Computed values

r2SCAN run on rhombohedral Sc2Au4ZnAl in No. 166 finished: states at Fermi level with spin-orbit coupling = 0.43 per eV per atom
r2SCAN run on Ag6V2O5(AsO4)2 in C2/c finished: volume = 13.2 Å³/atom
r²SCAN+rVV10 run on monoclinic AlTeI in No. 12 finished: mean electron mass = 0.36 m_e
r²SCAN+rVV10 run on monoclinic La6P2SeS3 in No. 12 finished: elastic constant (C11) = 184 GPa, elastic constant (C12) = 28.3 GPa, elastic constant (C13) = 33.0 GPa, elastic constant (C22) = 141 GPa, elastic constant (C23) = 77.9 GPa, elastic constant (C33) = 133 GPa
r2SCAN run on triclinic BaGa in No. 2 finished: elastic constant (C44) = 21.4 GPa, elastic constant (C55) = 12.6 GPa, elastic constant (C66) = 14.8 GPa, elastic constant (C14) = 8.4 GPa, elastic constant (C15) = 0.1 GPa, elastic constant (C16) = -3.4 GPa
r2SCAN run on trigonal RbAgGeF6 in No. 149 finished: computed band gap = 3.48 eV
r²SCAN+U shifted to the HSE06 gap run on ScWO4 in Cmmm finished: computed onset above band gap = 1.72 eV, onset of direct absorption at 10 per μm = 3.79 eV, direct absorption at 589 nm = 0.20 per μm, efficiency of an ideal solar cell 0.5 μm thick by direct absorption = 4.9 %
r2SCAN run on Ti4Ta2Zn3C3 in C2/c finished: nearest neighbours (Ti–C) = 2.10 Å, nearest neighbours (Ta–C) = 2.12 Å, nearest neighbours (Ta–Zn) = 2.81 Å
r2SCAN run on monoclinic Y3IrGa3 in No. 12 finished: unscreened plasma energy of free electrons = 2.34 eV, least unscreened plasma energy over polarisations = 1.71 eV, lowest plasmon = 13.99 eV, sunlight absorbed by an opaque piece = 49 %, daylight through a 10 nm film = 31 %, width of hyperbolic range = 0.00 eV
r²SCAN+rVV10 shifted to the HSE06 gap run on triclinic C7H12ClO6P in No. 2 finished: refractive index at long wavelengths = 1.68, electronic permittivity = 2.82, refractive index at 589 nm = 1.70, birefringence at long wavelengths = 0.148, birefringence at 589 nm = 0.164, Abbe number = 41
r2SCAN run on Au6InSn in I4/mmm finished: volume = 19.2 Å³/atom
r2SCAN run on tetragonal PdAuIn4 in No. 123 finished: electrons per atom (filled shells, In 5p) = 2.0, band centre from the Fermi level (filled shells, In 5p) = -3.39 eV
r2SCAN run on hexagonal TiMn2AlC2 in No. 194 finished: mean Bader charge (Ti) = 1.69 e, mean Bader charge (Mn) = 0.56 e, mean Bader charge (Al) = 0.31 e, mean Bader charge (C) = -1.55 e
r2SCAN run on CaSc2Mg in P4mm finished: elastic constant (C11) = 68.3 GPa, elastic constant (C12) = 10.3 GPa, elastic constant (C13) = 34.8 GPa, elastic constant (C33) = 47.4 GPa, elastic constant (C44) = 37.9 GPa, elastic constant (C66) = 16.5 GPa
r2SCAN run on ScPtCu4 in F-43m finished: energy of formation = -0.42 eV/atom
r²SCAN+rVV10 run on Fr2SnS4 in C2/m finished: energy of formation = -0.95 eV/atom